Simulation summary

tetragonal CuAlTe2 (I-42d), (110)-oriented surface, 8.5 Å slab by HSE06 => calculated band gap 1.60 eV; vs expt.: bulk CuAlTe2 (I-42d): band gap = 2.06 eV (approximate)